Simulation summary

rev-vdW-DF2 gives COOH adsorbed on Si/Ti-terminated Ti5Si3(0001) (remark: the program warned about an electronic state) a shortest bond from adsorbate O to surface Ti of 2.05 Å, a shortest bond from adsorbate C to surface Si of 1.96 Å, a shortest bond from adsorbate C to surface Ti of 2.25 Å, a O-C bond length within the adsorbate of 1.38 Å and a O-H bond length within the adsorbate of 0.98 Å.
r²SCAN+rVV10 predicts that Mo(CO)6 on chlorinated rutile TiO2(110) (2.6 terminal Cl and 2.6 bridging Cl per nm²) (molecularly adsorbed at 0.87 per nm²) has a shortest bond from adsorbate O to surface Ti of 2.28 Å, a largest change in Mo-C bond length on adsorption of -0.052 Å and a largest change in C-O bond length on adsorption of 0.019 Å.